DFT results

LAK ΔSCF on r2SCAN geometries run on amorphous InGaZnO4 of low density (5.24 g/cm³), In atom (neighbours O at 2.06, 2.07, 2.09 and 2.36 Å; H at 1.78 Å; nearest metal Zn at 2.97 Å; 1.78 Å from the defect) at an O vacancy holding two H (charge 0; as two H on metals; the missing O was bonded to 2 In and 2 Zn; nearest metals In at 1.9 Å, In at 2.2 Å, Zn at 2.3 Å, Zn at 2.3 Å and Ga at 3.4 Å) (remark: not checked against measurements; a learned potential made the glass) finished: core-level In 3d binding-energy shift (relative to its element's mean in the defect-free film) = -0.03 eV